Simulation summary

Calculations on tetragonal Cu2BeSiSe4 (I-42m) with strained cells' stresses (r²SCAN) yield a longitudinal elastic constant c_l (input to AMSET) of 125 GPa.
With strained cells' stresses (r²SCAN), we obtain for Ag2CdSnSe4 (I-4) (temperature: 300, bands: hse06, carriers: holes, doping: 19) a longitudinal elastic constant c_l (input to AMSET) of 66 GPa.
With strained cells' stresses (r²SCAN+rVV10), we obtain for Ge4Te3S (R-3m) (temperature: 600, bands: hse06, carriers: holes, doping: 19) a longitudinal elastic constant c_l (input to AMSET) of 55 GPa.
Calculations on monoclinic Sn3TeSe2 (P21/c) (temperature: 600, bands: hse06, carriers: electrons, doping: 19) with strained cells' stresses (r²SCAN+rVV10) yield a longitudinal elastic constant c_l (input to AMSET) of 51 GPa.
With strained cells' stresses (r²SCAN), we obtain for orthorhombic MgTe2 (Pnnm) (temperature: 900, bands: hse06, carriers: electrons, doping: 19) a longitudinal elastic constant c_l (input to AMSET) of 67 GPa.
With strained cells' stresses (r²SCAN), we obtain for monoclinic CdZnSbAs (P21/c) a longitudinal elastic constant c_l (input to AMSET) of 95 GPa.
Calculations on Y3AgCuAuTe6 (P3) (temperature: 900, bands: hse06, carriers: holes, doping: 19) with strained cells' stresses (r²SCAN) yield a longitudinal elastic constant c_l (input to AMSET) of 75 GPa.
With strained cells' stresses (r²SCAN), we obtain for monoclinic AgCu2Sc3Se6 (C2/m) a longitudinal elastic constant c_l (input to AMSET) of 99 GPa.
With strained cells' stresses (r²SCAN+rVV10), we obtain for alpha-As2Te3 (temperature: 300, carriers: holes, doping: 19) a longitudinal elastic constant c_l (input to AMSET) of 51 GPa.
With strained cells' stresses (r²SCAN), we obtain for cubic NaCu7Ti2Se8 (F-43m) (temperature: 300, bands: hse06, carriers: electrons, doping: 19) a longitudinal elastic constant c_l (input to AMSET) of 84 GPa.
Calculations on BiRhSe (P213) (temperature: 600, carriers: electrons, doping: 19) with strained cells' stresses (r²SCAN+rVV10) yield a longitudinal elastic constant c_l (input to AMSET) of 203 GPa.
Calculations on γ-In2Se3 with strained cells' stresses (r²SCAN+rVV10) yield a longitudinal elastic constant c_l (input to AMSET) of 46 GPa.
With strained cells' stresses (r²SCAN+D4), we obtain for rhombohedral Y2GeI2 (R-3m) (temperature: 900, bands: hse06, carriers: electrons, doping: 19) a longitudinal elastic constant c_l (input to AMSET) of 45 GPa.
With strained cells' stresses (r²SCAN+rVV10), we obtain for triclinic NaAlSn5 (P1) (temperature: 900, carriers: holes, doping: 19) a longitudinal elastic constant c_l (input to AMSET) of 72 GPa.
Calculations on MgHg2CdTe4 (I-42m) with strained cells' stresses (r²SCAN+rVV10) yield a longitudinal elastic constant c_l (input to AMSET) of 59 GPa.
With strained cells' stresses (r²SCAN), we obtain for wurtzite ZnO (P63mc) a longitudinal elastic constant c_l (input to AMSET) of 206 GPa.
Calculations on trigonal PbGe2Te3 (P3m1) (temperature: 900, bands: hse06, carriers: electrons, doping: 19) with strained cells' stresses (r²SCAN+rVV10) yield a longitudinal elastic constant c_l (input to AMSET) of 66 GPa.
Calculations on triclinic ordered Mg0.125Cd0.875Te2 (P-1) (temperature: 900, bands: hse06, carriers: electrons, doping: 19) with strained cells' stresses (r²SCAN+rVV10) yield a longitudinal elastic constant c_l (input to AMSET) of 71 GPa.
Calculations on GaSiO2N (C2/m) (temperature: 300, bands: hse06, carriers: electrons, doping: 19) with strained cells' stresses (r²SCAN) yield a longitudinal elastic constant c_l (input to AMSET) of 394 GPa.
Calculations on monoclinic Tl3InTeSe3 (Cm) (temperature: 600, bands: hse06, carriers: electrons, doping: 19) with strained cells' stresses (r²SCAN+rVV10) yield a longitudinal elastic constant c_l (input to AMSET) of 49 GPa.
With strained cells' stresses (r²SCAN+rVV10), we obtain for monoclinic Pb8S11 (C2) (temperature: 300, bands: hse06, carriers: holes, doping: 19) a longitudinal elastic constant c_l (input to AMSET) of 65 GPa.
Calculations on rhombohedral La6MoO12 (R-3) with strained cells' stresses (r²SCAN) yield a longitudinal elastic constant c_l (input to AMSET) of 202 GPa.
Calculations on orthorhombic Sc5Pt2Au3Sn3Sb2 (Imm2) (temperature: 300, bands: hse06, carriers: holes, doping: 19) with strained cells' stresses (r²SCAN) yield a longitudinal elastic constant c_l (input to AMSET) of 179 GPa.
With strained cells' stresses (r²SCAN+rVV10), we obtain for Ag3AuIn2Ga2Te8 (P2) a longitudinal elastic constant c_l (input to AMSET) of 70 GPa.
Calculations on CsGaP2 (Cmme) with strained cells' stresses (r²SCAN) yield a longitudinal elastic constant c_l (input to AMSET) of 52 GPa.
Calculations on monoclinic Ca4SbBr5 (C2/m) with strained cells' stresses (r²SCAN+rVV10) yield a longitudinal elastic constant c_l (input to AMSET) of 41 GPa.
Calculations on orthorhombic LiGa6Si (Cmce) (temperature: 900, bands: hse06, carriers: holes, doping: 19) with strained cells' stresses (r²SCAN+rVV10) yield a longitudinal elastic constant c_l (input to AMSET) of 112 GPa.
With strained cells' stresses (r²SCAN+rVV10), we obtain for rhombohedral NaSbTeSe (R3m) (temperature: 900, bands: hse06, carriers: holes, doping: 19) a longitudinal elastic constant c_l (input to AMSET) of 66 GPa.
Calculations on cubic Au3TaTe4 (P-43m) (temperature: 900, carriers: electrons, doping: 19) with strained cells' stresses (r²SCAN+rVV10) yield a longitudinal elastic constant c_l (input to AMSET) of 56 GPa.
Calculations on monoclinic AgAuSiSe3 (Cc) with strained cells' stresses (r²SCAN+rVV10) yield a longitudinal elastic constant c_l (input to AMSET) of 57 GPa.
With strained cells' stresses (r²SCAN+rVV10), we obtain for r-BN (R3m) (temperature: 300, bands: hse06, carriers: holes, doping: 19) a longitudinal elastic constant c_l (input to AMSET) of 282 GPa.
Calculations on KTl3Cu4O4 (C2) (temperature: 300, bands: hse06, carriers: holes, doping: 19) with strained cells' stresses (r²SCAN+U) yield a longitudinal elastic constant c_l (input to AMSET) of 42 GPa.